First-principles data

Compound; Space group; Theory; net magnetization [μ_B/atom]
F2 Hf1 K2 S2; C2/c; r2SCAN+rVV10; 0.00